HfW₃C₂ in P6₃/mmc, ε_biax = -1% in the (0001) plane
functional: GGA-PBEsol
DOS within ~0.4 eV of EF: 0.695 states/eV per atom
total energy per atom referenced to zero strain: 3.563 meV/atom
average in-plane normal stress (+ tensile, − compressive): -4.313 GPa

Nb2WMoSe8 in Pmm2, +1% biaxial strain in the (010) plane
functional: r²SCAN+D3(BJ)
DOS within ~0.4 eV of EF: 0.482 states/eV per atom

LaYRh6Sn4 in P6/mmm
functional: BLYP
remark: doubtful
DOS within ~0.4 eV of EF: 0.412 states/eV per atom

ordered VTa₀.₅Nb₀.₅O₄ in Imm2, FM
functional: GGA-PBEsol
DOS within ~0.4 eV of EF: 0.382 states/eV per atom
spin polarization near the Fermi level: 83.16 %
largest on-site spin moment: 1.682 Bohr magnetons

PdNi₅Al₆ in C2/m, ε_biax = -1.5% in the (010) plane
functional: GGA-PBEsol
DOS within ~0.4 eV of EF: 0.407 states/eV per atom
total energy per atom referenced to zero strain: 2.514 meV/atom
average in-plane normal stress (+ tensile, − compressive): -2.224 GPa

NbWMo₂S₈ in Cm
functional: r²SCAN
remark: doubtful
DOS within ~0.4 eV of EF: 0.227 states/eV per atom

Li₂Sn₅ in P4/mbm
functional: AM05
remark: doubtful: the k-mesh, or the interpolation on it, may be too coarse
DOS within ~0.4 eV of EF: 0.333 states/eV per atom

Co2PtPd in Cmmm, spins ferromagnetic
functional: TPSS
DOS within ~0.4 eV of EF: 1.103 states/eV per atom
spin polarization near the Fermi level: -65.88 %
largest on-site spin moment: 1.937 Bohr magnetons

Ge2Si5C5 in Cm
functional: RPBE
remark: doubtful
DOS within ~0.4 eV of EF: 0.122 states/eV per atom

MnFeSb in P4/nmm, lattice parameters set to MnFeAs values
functional: GGA-PBEsol
DOS within ~0.4 eV of EF: 1.034 states/eV per atom
largest on-site spin moment: 1.860 Bohr magnetons

HfMoV2S8 in P2/m
functional: DFT-LDA
DOS within ~0.4 eV of EF: 0.652 states/eV per atom

Zr4AlN3 in P63/mmc, at 5 GPa
functional: DFT-LDA
DOS within ~0.4 eV of EF: 0.248 states/eV per atom

Fe₃Co₈Pd in P2/m, ε_biax = -2% in the (010) plane
functional: GGA-PBEsol
DOS within ~0.4 eV of EF: 1.124 states/eV per atom
spin polarization near the Fermi level: -41.53 %
largest on-site spin moment: 2.589 Bohr magnetons
average in-plane normal stress (+ tensile, − compressive): -5.605 GPa

HfMoTi2O8 in Cmm2
functional: GGA-PBEsol
DOS within ~0.4 eV of EF: 0.323 states/eV per atom
spin polarization near the Fermi level: 61.40 %
largest on-site spin moment: 1.285 Bohr magnetons

Hf6O in P-31c, +2% biaxial strain in the (0001) plane, other dimensions held
functional: GGA-PBEsol
DOS within ~0.4 eV of EF: 0.620 states/eV per atom
total energy per atom referenced to zero strain: 14.66 meV/atom
average in-plane normal stress (+ tensile, − compressive): 5.925 GPa

NbW₃S₈ in Pmm2, biaxially strained by +3.6% in the (010) plane, cell otherwise fixed
functional: GFN1-xTB (tight binding)
DOS within ~0.4 eV of EF: 0.329 states/eV per atom
total energy per atom referenced to zero strain: 27.69 meV/atom
average in-plane normal stress (+ tensile, − compressive): 6.596 GPa